DFT results

Rb4MgU3O12 (Im-3m) by DFT (r2SCAN) → O 2p orbital occupancy per atom 4.7, VBM-referenced center of mass of the occupied O 2p partial DOS -1.71 eV
H3K3Pd (P42/mnm) by DFT (r2SCAN) → K 3p orbital occupancy per atom 6.0, VBM-referenced center of mass of the occupied K 3p partial DOS -13.88 eV, Pd 4d orbital occupancy per atom 9.6, VBM-referenced center of mass of the occupied Pd 4d partial DOS -0.66 eV, H 1s orbital occupancy per atom 1.4, VBM-referenced center of mass of the occupied H 1s partial DOS -2.07 eV
ZnAu2F8 (C2/m) by r²SCAN+rVV10 → Zn 3d orbital occupancy per atom 9.9, VBM-referenced center of mass of the occupied Zn 3d partial DOS -3.84 eV, Au 5d orbital occupancy per atom 8.6, VBM-referenced center of mass of the occupied Au 5d partial DOS -2.84 eV, F 2p orbital occupancy per atom 5.6, VBM-referenced center of mass of the occupied F 2p partial DOS -3.33 eV
Al8Cr4Ho (I4/mmm) by DFT (r2SCAN) → Ho 5d orbital occupancy per atom 2.3, band center ε_5d − E_F of occupied Ho states -2.48 eV, Cr 3d orbital occupancy per atom 5.1, band center ε_3d − E_F of occupied Cr states -2.46 eV, Al 3p orbital occupancy per atom 2.2, band center ε_3p − E_F of occupied Al states -3.67 eV
Cl10NRb3Ta2 (I4/mmm) by r²SCAN+rVV10 → Cl 3p orbital occupancy per atom 5.5, VBM-referenced center of mass of the occupied Cl 3p partial DOS -1.60 eV
Ga2HfRh3 (P-3m1) by DFT (r2SCAN) → Ga 4p orbital occupancy per atom 2.2, band center ε_4p − E_F of occupied Ga states -4.37 eV
CaNi4Zn (P-6m2) by DFT (r2SCAN) → Ni 3d orbital occupancy per atom 9.0, band center ε_3d − E_F of occupied Ni states -1.76 eV, Zn 3d orbital occupancy per atom 10, band center ε_3d − E_F of occupied Zn states -7.43 eV
La3NiPt8 (Cm) by DFT (r2SCAN) → Pt 5d orbital occupancy per atom 8.9, band center ε_5d − E_F of occupied Pt states -3.41 eV
Au3La2Ni (Pmm2) by DFT (r2SCAN) → Au 5d orbital occupancy per atom 9.6, band center ε_5d − E_F of occupied Au states -4.88 eV
lithium tantalate (Pnma) by DFT (r2SCAN) → Ta 5d orbital occupancy per atom 2.3, VBM-referenced center of mass of the occupied Ta 5d partial DOS -4.03 eV, O 2p orbital occupancy per atom 5.0, VBM-referenced center of mass of the occupied O 2p partial DOS -2.58 eV
ScNbPt6 (P4/mmm) by DFT (r2SCAN) → Sc 3d orbital occupancy per atom 1.8, band center ε_3d − E_F of occupied Sc states -3.72 eV, Nb 4d orbital occupancy per atom 4.0, band center ε_4d − E_F of occupied Nb states -4.33 eV, Pt 5d orbital occupancy per atom 8.9, band center ε_5d − E_F of occupied Pt states -4.07 eV
GaSY3 (P21/m) by r²SCAN+rVV10 → S 3p orbital occupancy per atom 4.6, band center ε_3p − E_F of occupied S states -5.17 eV
F6KPuTl2 (P-1) by r²SCAN+U → Pu 6d orbital occupancy per atom 1.0, VBM-referenced center of mass of the occupied Pu 6d partial DOS -6.11 eV, Pu 5f orbital occupancy per atom 5.2, VBM-referenced center of mass of the occupied Pu 5f partial DOS -0.64 eV, F 2p orbital occupancy per atom 5.6, VBM-referenced center of mass of the occupied F 2p partial DOS -5.31 eV
ScCmO3 (Pnma) by DFT (r2SCAN) → Sc 3d orbital occupancy per atom 1.2, VBM-referenced center of mass of the occupied Sc 3d partial DOS -2.85 eV, number of electrons in occupied 6d states per curium atom 1.2, center of gravity of occupied Cm 6d states relative to the valence band edge E_v -2.84 eV, number of electrons in occupied 5f states per curium atom 7.1, center of gravity of occupied Cm 5f states relative to the valence band edge E_v -0.75 eV
AgRh5Y6 (Immm) by DFT (r2SCAN) → Y 4d orbital occupancy per atom 2.0, band center ε_4d − E_F of occupied Y states -2.42 eV, Rh 4d orbital occupancy per atom 8.4, band center ε_4d − E_F of occupied Rh states -2.42 eV, Ag 4d orbital occupancy per atom 9.7, band center ε_4d − E_F of occupied Ag states -5.61 eV
CsScP2Se3S4 (C2) by r²SCAN+rVV10 → Cs 5p orbital occupancy per atom 6.0, VBM-referenced center of mass of the occupied Cs 5p partial DOS -7.39 eV, Sc 3d orbital occupancy per atom 1.6, P 3p orbital occupancy per atom 2.9, Se 4p orbital occupancy per atom 4.5, VBM-referenced center of mass of the occupied Se 4p partial DOS -1.87 eV
CaGa2Ni4 (P42/mnm) by DFT (r2SCAN) → Ni 3d orbital occupancy per atom 8.9, band center ε_3d − E_F of occupied Ni states -1.81 eV, Ga 4s orbital occupancy per atom 1.4, band center ε_4s − E_F of occupied Ga states -6.97 eV, Ga 4p orbital occupancy per atom 2.6, band center ε_4p − E_F of occupied Ga states -3.06 eV
Mo2O8SmTl (Pbcn) by DFT (r2SCAN) → Tl 6s orbital occupancy per atom 1.9, VBM-referenced center of mass of the occupied Tl 6s partial DOS -1.95 eV, Tl 6p orbital occupancy per atom 0.4, VBM-referenced center of mass of the occupied Tl 6p partial DOS -2.78 eV, Sm 5d orbital occupancy per atom 1.1, VBM-referenced center of mass of the occupied Sm 5d partial DOS -3.17 eV
F6K2ScTl (R-3) by DFT (r2SCAN) → Sc 3d orbital occupancy per atom 1.0, VBM-referenced center of mass of the occupied Sc 3d partial DOS -3.03 eV, F 2p orbital occupancy per atom 5.7, VBM-referenced center of mass of the occupied F 2p partial DOS -2.39 eV
Ag2AsPSr2 (P-6m2) by DFT (r2SCAN) → P 3p orbital occupancy per atom 4.6, VBM-referenced center of mass of the occupied P 3p partial DOS -2.85 eV
barium metatantalate (Pbam) by DFT (r2SCAN) → Ba 5p orbital occupancy per atom 5.9, VBM-referenced center of mass of the occupied Ba 5p partial DOS -10.42 eV, Ta 5d orbital occupancy per atom 2.3, VBM-referenced center of mass of the occupied Ta 5d partial DOS -3.80 eV, O 2p orbital occupancy per atom 5.0, VBM-referenced center of mass of the occupied O 2p partial DOS -2.41 eV
Ba4CuIr2O9 (P1) by r²SCAN+U → Ba 5p orbital occupancy per atom 5.9, VBM-referenced center of mass of the occupied Ba 5p partial DOS -12.07 eV, Cu 3d orbital occupancy per atom 9.3, VBM-referenced center of mass of the occupied Cu 3d partial DOS -4.40 eV, Ir 5d orbital occupancy per atom 6.7, VBM-referenced center of mass of the occupied Ir 5d partial DOS -3.77 eV
Bi2Li2Na2Sr (R-3m) by r²SCAN+rVV10 → Bi 6s orbital occupancy per atom 1.8, VBM-referenced center of mass of the occupied Bi 6s partial DOS -9.97 eV, Bi 6p orbital occupancy per atom 4.8, VBM-referenced center of mass of the occupied Bi 6p partial DOS -1.40 eV
Ag2I4KTl (I222) by r²SCAN+rVV10 → K 3p orbital occupancy per atom 6.0, VBM-referenced center of mass of the occupied K 3p partial DOS -13.53 eV, Tl 6s orbital occupancy per atom 2.0, VBM-referenced center of mass of the occupied Tl 6s partial DOS -4.49 eV, Tl 6p orbital occupancy per atom 1.0, Ag 4d orbital occupancy per atom 9.9